FePt2 in I4/mmm, (001) surface, 22.6 Å film by HSE12s => calculated band gap 0.00 eV
MgCd2S3 in Cmc21, (010) surface, 10.6 Å film by HSE12s => calculated band gap 3.06 eV
Fr4RbBr5 (010) surface in Immm, 3.6 Å film by PBEsol => calculated band gap 3.97 eV
W2Co in I4/mcm by HSE06 => calculated band gap 0.00 eV